According to rev-vdW-DF2, *CH3CH(CH3)OH → *CH3CH(CH3)O + *H over Cu(111) (remark: not checked against measurements) has a reaction energy (each species adsorbed separately) of -0.13 eV.
According to r2SCAN+rVV10//rev-vdW-DF2, CH3CHNCH3* → CH3CNCH3* + H* on the Al-terminated RuAl(100) surface (remark: not checked against measurements) has a reaction energy (each species adsorbed separately) of 0.06 eV.
At the rev-vdW-DF2//r2SCAN+rVV10 level, the reaction F* + H* → HF(g) (recombinative desorption) at the two atoms of one dimer (Si-F and Ge-H) on otherwise clean Si(001)-2×1 (periodic cell with a 2.36 nm² cross section) (remark: not checked against measurements) shows a reaction energy (to the separated products) of 2.30 eV, a reaction energy (to the adsorbed products, before desorption) of 2.05 eV and a desorption energy of the gaseous product of 0.25 eV.
At the HSE06-D3(BJ)//r2SCAN+rVV10 level, the reaction O-H* + MoO2Br2 → O-MoOBr2(OH)* on amorphous HfO2 with 6.7 OH per nm² (1.19 nm² cell) (remark: not checked against measurements; one patch of a glass that a learned potential made) shows a reaction energy (from the separated reactants to the adsorbed products) of -1.81 eV.
At the PBE0-D3(BJ) on r2SCAN+rVV10 geometries level, the reaction Si-C + CH3OH → Si-OCH3 + H-C of one molecule with one Si-C bond in non-crystalline SiCN hydrogenated to 39 at.% H (cell formula Si36N22C28H54) (attack on Si bonded to 1 N and 3 C, cleaving one typical 1.9 Å bond to C that carries 1 H and 3 Si, at 104°, 110° and 121° to that bond) (remark: the same calculation in r2SCAN+rVV10 missed its lab check on reaction energies; the glass is a bond-switching model) shows a reaction energy (from the free gas and the empty glass, negative if favourable) of 1.63 eV.
At the RPBE//rev-vdW-DF2 level, the dissociation of adsorbed Al(C2H5)Cl2 into adsorbed Al(C2H5)Cl and Cl on the Al/Co-terminated CoAl(110) surface (remark: this method puts whole depositions too far uphill) shows a reaction energy (each species adsorbed separately) of -0.31 eV.
At the optB88-vdW//r2SCAN+rVV10 level, the reaction O-H* + Si(OH)(OtBu)3 → O-Si(OtBu)3* + H2O (Si(OH)(OtBu)3 = tris(tert-butoxy)(hydroxy)silane) on methylated amorphous SiO2 (a model of SiOCH), with 2.8 Si-CH3 and 1.4 OH per nm² (1.45 nm² cell) (remark: not checked against measurements; one patch of a glass that a learned potential made; the slab may have a lower form) shows a reaction energy (from the separated reactants to the adsorbed products) of -1.34 eV, a reaction energy (from the separated reactants to the separated products) of -0.98 eV and a desorption energy of the gaseous product of 0.36 eV.
According to r2SCAN+rVV10//rev-vdW-DF2, the reaction Mo((CH3)3CNH2)((CH3)3CN)N* → Mo((CH3)3CN)N* + (CH3)3CNH2* on Mo/N-terminated β-Mo2N(001) (remark: this method puts whole depositions too far uphill; the program warned about an electronic state) has a reaction energy (each species adsorbed separately) of -0.08 eV.
According to r2SCAN+rVV10//rev-vdW-DF2, the reaction W((CH3)3CN)2* + O* → W(CH3C(CH2)(CH3)N)((CH3)3CN)* + OH* on W(110) (remark: this method puts whole depositions too far uphill; a ligand is bound by another atom than usual) has a reaction energy (each species adsorbed separately) of 0.33 eV.
At the rev-vdW-DF2 level, the reaction Al(C2H5)* → Al* + C2H5* on Al-terminated γ-TiAl(110) (remark: this method puts whole depositions too far uphill) shows a reaction energy (each species adsorbed separately) of 1.05 eV.
According to r2SCAN+rVV10, the reaction N-H* + Ru(EtCp)(NC4H4) → N-Ru(EtCp)* + pyrrole (Ru(EtCp)(NC4H4) = (ethylcyclopentadienyl)(pyrrolyl)ruthenium) on AlN(0001) with 75% of the surface Al atoms bearing NH2 and 25% bearing NH3 (lateral cell area: 1.00 nm²) (remark: not checked against measurements; the polar slab has an unscreened field) has a reaction energy (from the separated reactants to the separated products, with the surface annealed) of 0.94 eV.
At the r2SCAN+rVV10 level, the reaction Si-H* + MoCl5 → Si-MoCl4* + HCl at a full inhibitor layer of butylphosphonic acid (bound by BuPO3H2 + H* → PC4H10O3* + H2; 5.1 per nm²), less one molecule per cell, on Si(100)-(2×1), with one H on each dimer atom (1.18 nm² cell) (remark: not checked against measurements; the separated products may be too high) shows a reaction energy (from the separated reactants to the separated products) of 0.86 eV.
At the rev-vdW-DF2 level, the surface reaction C2H4_ads → CH2CH_ads + H_ads on Ir(111) with 3.9 × 10¹⁴ cm⁻² of preadsorbed CH3C (simulation cell of 1.03 nm² in the surface plane) (remark: not checked against measurements) shows a reaction energy (each species adsorbed separately) of -0.14 eV.
According to optB88-vdW//rev-vdW-DF2, the reaction CO* → C* + O* on Mo/Si-terminated tetragonal MoSi2(110) (remark: not checked against measurements) has a reaction energy (each species adsorbed separately) of -0.36 eV.
According to r2SCAN+rVV10, the reaction C2H5* → H* + C2H4(g) (β-hydride elimination; the group's β H atom goes to a surface P atom that is bonded to its site) at two bonded surface atoms (In-C2H5 and bare P) on otherwise clean InP(110) (1.47 nm² cell) (remark: not checked against measurements; the reference surface relaxed to a lower form) has a reaction energy (to the separated products) of 0.74 eV, a reaction energy (to the adsorbed products, before desorption) of 0.49 eV and a desorption energy of the gaseous product of 0.25 eV.
According to r2SCAN+rVV10//rev-vdW-DF2, the reaction of adsorbed Ru(C2H5) with adsorbed H to give adsorbed Ru and adsorbed C2H6 on the (10-11) surface of ruthenium (remark: this method puts whole depositions too far uphill) has a reaction energy (each species adsorbed separately) of 0.68 eV.